Simulation summary

Q: What does rev-vdW-DF2 give for ScInPBr in P4mm?
A: The ρ_calc is 4.055 g/cm³, the mean nearest-neighbour (NN) spacing is 2.801 angstrom, the lattice parameter a is 3.629 angstrom, the lattice parameter c is 8.417 angstrom and the mean distance d_avg of the 4 nearest atoms from the Br site is 3.059 angstrom.

Q: What does DFT-PBE give for MoTa2ZrSi8 in C222?
A: The ρ_calc is 7.180 g/cm³, the mean nearest-neighbour (NN) spacing is 2.557 angstrom, the lattice parameter a is 8.501 angstrom, the b is 8.721 angstrom, the lattice parameter c is 4.827 angstrom and the mean distance d_avg of the 14 nearest atoms from the Ta site is 2.891 angstrom.

Task: estimate the DFT-PBEsol result for magnetite (Fe3O4) (uniaxial strain ∥ [001]: -1%).
Answer: ρ_calc 5.458 g/cm³, mean nearest-neighbour (NN) spacing 1.901 angstrom, shortest O–X distance (X in the first shell) 1.854 angstrom, longest O bond length in the first coordination shell 2.033 angstrom and average lateral strain 0.382 %
When unstrained Fe3O4 (magnetite, Fd-3m) is measured, the density is 5.2 g/cm³ (synthetic).

Q: What does DFT-PBEsol give for Pb2AlPS6 in Fm-3m?
A: The ρ_calc is 5.635 g/cm³, the mean nearest-neighbour (NN) spacing is 2.466 angstrom, the lattice parameter a is 9.219 angstrom and the mean distance d_avg of the 6 nearest atoms from the Al site is 2.355 angstrom.